At the DFT-LDA level, TeSO₆ in R3̄, rhombohedral (at p = 4.5 GPa) shows a volume per atom of 9 Å^3/atom.